Computed values

We ran rev-vdW-DF2 on the transfer of one bromine atom from ScBr3* to the surface, leaving ScBr2*, on Al3Sc(111) (Al/Sc-terminated, 8.6 preadsorbed CH3/nm²) (1.16 nm² cell) (remark: the barrier may be too high, as the path starts above the reactants' lowest state; the saddle has no imaginary mode on a rigid slab) and found that its Sc-Br bond length in the transition state (breaking bond) is 4.06 angstrom, its net Bader charge on the adsorbate in the activated complex is -0.22 e and its zero-point vibrational energy correction to the forward reaction barrier is 0.00 eV.